Computed values

- Mo2AuC in P63/mmc: HISS density of states N(E) averaged over approximately EF ± 0.2 eV 0.430 states/eV per atom